Calculated properties

compound; symmetry; system; theory; remark; result; measured
3R-niobium(IV) sulfide; -; atomically thin sheet, 2 layers; r²SCAN+D3(BJ); -; "nearest-neighbor distance averaged over all atoms 2.472 Å; thickness between the outermost atoms 9.188 Å; average interlayer spacing 6.082 Å"; -
(1 1 0)-oriented PtNiSi₂ surface; #99; 9.2 Å film; vdW-DF2; -; work function 4.8 eV; -
LuSc₃N₄; #166; Ca atom occupying a Sc lattice site (site 1 of 2), 1 in 12; PET-OMat-S (machine-learned potential); -; substitution energy 3.2 eV; -
MoSi2-type FeAl2; I4/mmm; (110) surface, 10.5 Å film; LDA; doubtful: it includes the strain energy of another functional's geometry; specific surface energy 2.2 J/m^2; -
scheelite strontium tungsten oxide; -; -; r²SCAN; -; "unit cell dimension a 5.432 Å; c-axis length 11.93 Å"; a = 5.4, c = 11.9 Å (tetragonal)
ordered CdZr₀.₅Ti₀.₅O₃; #146; -; GGA-PBEsol; -; static dielectric constant 29; -
(1 0 0)-oriented Ga₃As₂Bi surface; #119; 8.5 Å film; GGA-PBE; -; specific surface energy 0.4 J/m^2; -
GdY₅; #38; Sc atom occupying a Gd lattice site, 25% Sc; GGA-PBEsol; -; "unit cell dimension a 5.581 Å; lattice constant b 3.579 Å; c-axis length 18.58 Å; average nearest-neighbor distance at the 12-coordinate dopant site 3.494 Å; per-atom volume change ΔV/V0 -0.995 %"; -
(112̄0)-oriented Si₂CGe surface; #160; 5.0 Å film; GGA-PBE; -; density of electronic states g(E) within roughly 0.2 eV on either side of the Fermi level 0.305 states/eV per atom; -
BiSb₃Se₄Te₂; #6; atomically thin sheet, 2 layers; SCAN; doubtful; ionization energy 5.5 eV; -
Zr₃PtS₈; #166; neutral O at an interstitial site, 24-atom cell; r²SCAN+rVV10; -; "M_tot per cell 1.926 μ_B; maximum site-projected spin moment 1.192 μ_B"; -
(112̄0)-oriented EuGe2-type calcium disilicide surface; -; 5.8 Å film; LDA; doubtful: it includes the strain energy of another functional's geometry; specific surface energy 1.0 J/m^2; -
(3 1 1)-oriented CaF2-type cobalt disilicide surface; -; 8.0 Å film; GGA-PBE; doubtful: it includes the strain energy of another functional's geometry; specific surface energy 2.0 J/m^2; -
Hf3S2Se3Te; P3m1; neutral Te vacancy, 36-atom cell; PBE+D3(BJ); -; "mean outward displacement of first-shell atoms from the defect site -0.024 Å; largest atomic shift in the host crystal 0.058 Å"; -
BiSbS3; C2/m; sheet, 1 layer; PBE+D3(BJ); -; cleavage energy Ecl 0.3 J/m^2; -
InGaScAlO₆; #8; -; GGA-PBE; -; formation energy -2.4 eV atom⁻¹; -
Pd6ZnPb; P4/mmm; neutral Zn-on-Pd antisite (site 2 of 2), 32-atom cell, from the pure elements; GGA-PBEsol; -; formation energy E_f -0.8 eV; -
Ni₃RuAl₄; #229; -; PET-OMat-S (machine-learned potential); -; "aggregate shear-wave velocity VS 3.517 km s⁻¹; elastic-constant Debye temperature TD 504.6 K"; -
ordered Sr₂Hf₀.₅Ti₀.₅NbO₆; #139; -; MACE-MPA-0 (machine-learned potential); -; incompressibility 168 GPa; -
Ag₆AsPO₈; #195; -; GGA-PBEsol; -; volume 14 Å^3/atom; -
ordered Mg₀.₅Zn₀.₅Al₂O₄; #8; neutral missing O atom (site 1 of 8), 28-atom cell; GGA-PBEsol; -; "calculated widest band gap in the vicinity of the Fermi level 1.829 eV; calculated energy separation between the highest filled and lowest empty states 1.829 eV"; -
(112̄0)-oriented HgCd₂S₂Se surface; #156; 6.3 Å film; PBE+D3; -; calculated band-gap energy 1.4 eV; -
TaWCN; #25; -; SCAN; -; density of electronic states g(E) within roughly 0.4 eV on either side of the Fermi level 0.087 states/eV per atom; -
(112̄0)-oriented R8 germanium surface; #148; 12.3 Å film, hydrogen-capped; GGA-PBEsol; -; CBM depth below vacuum 4.0 eV; -